First-principles data

Q: What does MEAM (force field) give for a (110) slab of beta-cobalt aluminide (5.9 Å film)?
A: The surface energy σ is 1.76 J m-2.

Task: estimate the SevenNet-l3i5 (machine-learned potential) result for a sheet of Al3GaP2Br2 (remark: doubtful: the cell and its end members may not have kept one structure).
Answer: mixing energy relative to isostructural Al2PBr and Ga2PBr sheets -27.91 meV atom⁻¹